DFT results

| crystal | symmetry | system | method | remark | result |
|---|---|---|---|---|---|
| LiTiRhSn | F-43m | - | M06-SX | doubtful | directionally averaged hole effective mass (harmonic mean) 0.794 m₀ |
| BaMgSn2O6 | R3 | - | MS1 | - | directionally averaged hole effective mass (harmonic mean) 2.766 m₀ |
| SrGeP2O8 | C2/m | - | PBEsol | doubtful | directionally averaged hole effective mass (harmonic mean) 1.925 m₀ |
| HgTl2PbBr4 | No. 12 | -1.5% (100) biaxial strain | GLLB-SC | - | directionally averaged hole effective mass (harmonic mean) 0.556 m₀ |
| SF6 (sulphur hexafluoride) | No. 229 | P = 6 GPa | r2SCAN | doubtful | directionally averaged hole effective mass (harmonic mean) 4.877 m₀ |
| LaNbO4 | I41/amd | on the lattice of LuNbO4 | r2SCAN | doubtful | directionally averaged hole effective mass (harmonic mean) 1.539 m₀ |
| Au2SiSe3 | No. 9 | - | PBEsol | - | directionally averaged hole effective mass (harmonic mean) 0.573 m₀; isotropic shear modulus μ (Hill approximation) 17.01 GPa; VRH-averaged elastic modulus E 42.88 GPa; polycrystalline Poisson's ratio ν (Hill average) 0.260; vL (polycrystal) 2.573 km s⁻¹ |
| C6H5BrN2 | No. 2 | P = 4 GPa | r²SCAN+D4 | doubtful | directionally averaged hole effective mass (harmonic mean) 5.512 m₀ |